First-principles data

LiLaTi<sub>2</sub>O<sub>6</sub> (space group R32, no. 155) by DFT (r2SCAN) -> ΔH<sub>f</sub> -3.29 eV atom⁻¹
Gd₂MnC₄ (space group No. 23) by DFT (r2SCAN) -> ΔH<sub>f</sub> -0.31 eV atom⁻¹
Cs<sub>2</sub>RbPtAu (space group P3m1, no. 156) by HSEsol -> ΔH<sub>f</sub> -0.01 eV atom⁻¹
Rb2HgCl4 (space group I4/mmm) by DFT (r2SCAN) -> ΔH<sub>f</sub> -1.63 eV atom⁻¹
YCo<sub>2</sub>Pb (space group Pmma, no. 51) by DFT (r2SCAN) -> ΔH<sub>f</sub> -0.20 eV atom⁻¹
MnPdP (space group P4/nmm) by r2SCAN+rVV10 -> ΔH<sub>f</sub> -0.52 eV atom⁻¹
Cs2KAl3F12 (space group R-3m) by DFT (r2SCAN) -> ΔH<sub>f</sub> -3.67 eV atom⁻¹
Zr<sub>4</sub>Al<sub>2</sub>C<sub>5</sub> (space group P-3m1, no. 164) by DFT (r2SCAN) -> ΔH<sub>f</sub> -0.75 eV atom⁻¹
Ba<sub>2</sub>SmBiO<sub>6</sub> (space group P2<sub>1</sub>/c, no. 14) by DFT (PBE) -> ΔH<sub>f</sub> -2.37 eV atom⁻¹
NaTlTeSe<sub>2</sub> (space group Cmc2<sub>1</sub>, no. 36) by r2SCAN+rVV10 -> ΔH<sub>f</sub> -0.54 eV atom⁻¹
SrAu (space group Cmcm, no. 63), no spin by DFT (PBE) -> ΔH<sub>f</sub> -0.78 eV atom⁻¹
NiCo<sub>3</sub>S<sub>4</sub> (space group C2, no. 5) by DFT (r2SCAN) -> ΔH<sub>f</sub> -0.47 eV atom⁻¹